CaSn2F6 (P-1, no. 2) by r2SCAN+rVV10 => modulus of elasticity in shear 17 GPa, E 42 GPa
PbMg8Zn3Te12 (P1, no. 1) by r2SCAN+rVV10 => modulus of elasticity in shear 11 GPa, E 29 GPa